First-principles data

compound	space group	system	theory	remark	result
tetragonal RuW$_{2}$	#123	-	PBEsol+DMFT	-	theoretical E$_{gap}$ 0.00 eV
monoclinic Bi$_{3}$SbO$_{2}$Se$_{4}$	#8	-	DFT (r2SCAN)	-	harmonic mean of the directional hole effective masses 0.688 m_0; maximum zone-centre phonon frequency ω$_{max}$ of the modelled cell 544.0 cm-1
Rb3OI	Pm-3m	-	hybrid DFT (HSE06)	-	formation energy -1.25 eV atom⁻¹
rhombohedral Zn$_{2}$Cd$_{3}$Se$_{2}$Te$_{3}$	#160	-	Stillinger-Weber (force field)	-	average volume per atom 29.1 A^3/atom
tetragonal Au$_{8}$Mo	#139	-	DFT (PBEsol)	-	average volume per atom 16.9 A^3/atom
tetragonal Ga$_{2}$AgSbSe$_{2}$	#119	-	PET-MAD-S 1.6 (machine-learned potential)	-	C$_{44}$ 22.84 GPa; Voigt-Reuss-Hill Poisson ratio ν$_{VRH}$ 0.329; speed of sound (longitudinal, polycrystalline) 3.719 km/s; polycrystalline shear wave velocity 1.877 km/s; Debye temperature from elastic wave velocities 210.1 K
orthorhombic ordered In$_{0.5}$Ga$_{0.5}$P	#31	-	DFT (r2SCAN)	-	average volume per atom 22.9 A^3/atom
monoclinic Sn$_{3}$Cd$_{2}$O$_{8}$	#12	at 3 GPa	DFT (PBEsol)	-	average volume per atom 13.3 A^3/atom
orthorhombic W$_{3}$NbSi$_{8}$	#47	-	AM05	-	density of states N(E) averaged over approximately E$_{F}$ ± 0.4 eV 0.220 states/eV per atom
PtPdSe4	C2/m	-	rVV10	without LO-TO splitting	highest Γ-point phonon frequency 211 cm-1
orthorhombic MoV$_{3}$Si$_{2}$	#65	on the lattice of Ti3MoSi2	DFT (PBEsol)	without LO-TO splitting	highest Γ-point phonon frequency 319 cm-1
monoclinic PbZnBeTe$_{3}$	#9	-	SevenNet-l3i5 (machine-learned potential)	-	average volume per atom 31.5 A^3/atom